Calculated properties

Ru6MgAs2P2 [Amm2, orthorhombic]; DFT (LDA) (remark: doubtful: it includes the strain energy of another functional's geometry); ΔHf -0.40 eV/atom
Ti2TaZrSi4 [Cmmm, orthorhombic], uniaxially strained by -1% along [100]; DFT-PBEsol; lattice parameter a 7.272 Å; b-axis lattice constant 8.930 Å; c-axis length 3.778 Å; ρ 6.500 g cm⁻³; avg. NN distance rNN 2.614 Å; minimum distance from Ti to its nearest neighbors 2.625 Å
Ge2ZrTiO6 [I4mm, tetragonal]; DFT-PBE (remark: doubtful: it includes the strain energy of another functional's geometry); ΔHf -2.20 eV/atom
NaNb4O5F [P4/mmm], +1% biaxial strain in the (001) plane; PET-OMAD-S (machine-learned potential); strain energy per atom 3.436 meV atom⁻¹; average in-plane normal stress (+ tensile, − compressive) 4.160 GPa